crystal	space group	functional	mean atomic volume [Å3/atom]
Sn2CS	P63/mmc	r²SCAN	18.1
Sn5Ge5Si2	#8	PBEsol	27.1